DFT results

* ruthenium metal (P63/mmc, hexagonal), atomic Cl_ads on the (0001) face, A step (close-packed, square microfacet) of the unreconstructed stepped (01-19) surface, 10.5 Å mean terrace width, A/B steps alternating, 1 Cl every 8.1 Å along the step: PBEsol (remark: not checked against measurements) step binding energy (most stable step site vs. most stable terrace site, positive if the step is favored) 0.25 eV, change in step formation energy per unit length when Cl moves from a terrace site to a step site -31 meV/Å, base-10 logarithm of the occupation of the most favourable step site relative to the most favourable terrace site (dilute Boltzmann approximation, 25 °C) 4.2, base-10 logarithm of the occupation of the most favourable step site relative to the most favourable terrace site (dilute Boltzmann approximation, 200 °C) 2.6, base-10 logarithm of the occupation of the most favourable step site relative to the most favourable terrace site (dilute Boltzmann approximation, 400 °C) 1.8
* amorphous InGaZnO4 cooled from the melt at 3 K/ps, Ga atom (bonded to 4 O; 2.43 Å from the defect) at interstitial H (charge -1; as a hydroxyl; nearest metals Ga at 2.4 Å, In at 2.5 Å, Zn at 2.6 Å, In at 2.6 Å and Ga at 3.5 Å): HSE06 on r2SCAN geometries (remark: such values missed their lab check; a learned potential made the glass; metals trap two of the electrons, and in HSE06 such forms are almost never as stable as charge +1; includes a lasting rearrangement of the glass) ⁷¹Ga QCC (C_Q) -26.1 MHz
* fluorinated α-Al2O3(0001), with 10.2 F per nm², ligand transfer F* + SiHCl(CH3)2 → Cl* + SiHF(CH3)2, which hands Cl to a top Al atom (originally bonded to 2 O and 2 F), 1.37 nm² cell: r2SCAN+rVV10 (remark: the starting site has a lower form) r(Cl-Al) at the TS, bond formed 2.20 Å, r(Si-F) at the TS, bond formed 2.02 Å, r(Si-Cl) at the TS, bond broken 2.58 Å, r(F-Al) at the TS, bond broken 1.74 Å, ν_imag of the transition state (lower bound) 168 cm^-1
* a-SiO2 with OH coverage of 4.1 nm⁻², surface O atom (bonded to Si, and to Al of the adsorbate; level with the adsorbate-free surface's top heavy atom; one of 2 alike) beside the adsorbed product of the step O-H* + O-AlMe2* → (O)2AlMe* + CH4 (earlier: AlMe3 monomer binds at O-H and loses Me as CH4), surface concentration Γ = 0.69 nm⁻²: HSE06 ΔSCF on r2SCAN+rVV10 geometries (remark: its lab check passed, but had no case like this; one small patch, and a learned potential made the glass; the surface is metastable, as it has a lower form; the product may have lower forms) O 1s core-electron binding energy (CEBE) from the adsorbate-free substrate's vacuum level on a scale anchored to one measured line 537.67 eV, oxygen 1s core-electron binding energy shift (ΔCEBE) from the same level in the substrate -0.50 eV
* the gas-phase dissociation GeH3(SiMe3)⁺ → GeH2(SiMe3)⁺ + H: ωB97M-V//ωB97X-D3(BJ) (remark: not checked against measurements) energy change on dissociation at 0 K 1.79 eV
* Zr(NMe2)4 adsorbed on bare Ta(110), not dissociated, surface concentration 0.81E14 cm-2: r2SCAN+rVV10 E_def,surf 0.76 eV, adsorbate deformation energy 1.62 eV, interaction energy of the deformed adsorbate and surface -6.05 eV, nonlocal dispersion contribution to the adsorption energy -1.25 eV
* transition state of the gas-phase ligand exchange Cu(acac)2 + Zn(C2H5)2 → Cu(C2H5)(acac) + Zn(C2H5)(acac), doublet path; acac: acetylacetonate: ωB97X-D3(BJ) breaking copper–oxygen bond distance 1.93 Å, Mayer bond order for the Cu-O bond being cleaved 1.01, breaking zinc–carbon bond distance 2.05 Å, Mayer bond order for the Zn-C bond being cleaved 0.75, length of the forming Cu–C bond 2.41 Å, forming-bond Cu-C Mayer BO 0.30
* wurtzite Al0.67Sc0.33N doped with 16.7% In on the cation sites, cell and ions relaxed to zero stress, single Al24Sc16In8N48 SQS cell: r2SCAN+rVV10 low-frequency dielectric constant for E ⊥ c, clamped cell 9.94, static dielectric tensor component ε33 at fixed strain 13.19
* post-reaction complex in the gas-phase reaction of SiCl3(CH2CH2CH3) with Si(NH2)(OSiH3)3 to give SiCl2(NH2)(CH2CH2CH3) and SiCl(OSiH3)3, singlet; second reactant: a molecular model of an amino group on oxide; surface modeled: silicon oxynitride: ωB97X-D3(BJ) r_Si–Cl (bond formed during the reaction) 2.05 Å, MBO(Si–Cl) for the bond formed during the reaction 1.12
* gaseous InI, name: indium monoiodide: CCSD(T)//ωB97X-D3(BJ) (remark: not checked against measurements) vertical ionization potential 8.71 eV, EA_adiab 0.68 eV
* bare W(110), reaction Cl* + H* → HCl (ligand's removal by adsorbed hydrogen; following HCl → Cl* + H*), 1.13 nm² cell: r2SCAN+rVV10 (remark: not checked against measurements) activation energy 2.63 eV, barrier for the back reaction of the adsorbed products 0.02 eV, overall kinetic barrier for reaction and desorption (largest cumulative climb between any state and a later one) 3.04 eV
* gaseous FeOCl, name: chlorooxoiron: ωB97M-V//ωB97X-D3(BJ) (remark: not checked against measurements) vertical detachment energy of the anion 2.87 eV
* wurtzite AlN doped with 25% B on the cation sites, cell and ions relaxed to zero stress, single Al36B12N48 SQS cell: HSE06 (remark: the same calculation in r2SCAN+rVV10 missed its lab check) electromechanical coupling coefficient k_t² 3.3 %
* amorphous HfO2 with 6.7×10¹⁴ OH/cm², HfI4 adsorbed, 1.19 nm² supercell, gas pressure 10 Pa: transition-state theory on rev-vdW-DF2//r2SCAN+rVV10 (remark: not checked against measurements; one patch of a glass that a learned potential made) log10 of the fractional coverage of physisorbed or chemisorbed intact molecules in equilibrium with the gas at 250 °C, not counting reactions 0.0
* Mo(110) (clean surface), reaction Hf(NEtMe)4 → Hf(NEtMe)3* + NEtMe* (Hf(NEtMe)4 = tetrakis(ethylmethylamido)hafnium), 1.12 nm² supercell, gas pressure 10 Pa: transition-state theory on r2SCAN+rVV10 (remark: this method missed its lab check on sticking probabilities; an unconfirmed saddle; crowded by its periodic images; the product can fall back, so it assumes a further step that takes 1 s; with estimated vibrations) log10 of the site-normalized net reaction rate in s⁻¹ at 150 °C, with competing channels neglected -0.6, log10 of the site-normalized net reaction rate in s⁻¹ at 250 °C, with competing channels neglected -0.6, log10 of the site-normalized net reaction rate in s⁻¹ at 350 °C, with competing channels neglected -0.6, log10 of the site-normalized net reaction rate in s⁻¹ at 450 °C, with competing channels neglected -0.6
* dissociative electron ionisation of isolated Sb(SiH3)2 (products: Sb(SiH3), SiH3⁺, 2 e⁻): PBE0-D3(BJ)//ωB97X-D3(BJ) (remark: not checked against measurements) 0 K thermochemical limit for the reaction 10.59 eV